GGA-PBE predicts that β-NaFeO2-type MgSiN₂ (-3% biaxial strain in the (100) plane, other dimensions held) has a direction-averaged hole mass mh (harmonic mean) of 1.336 mₑ.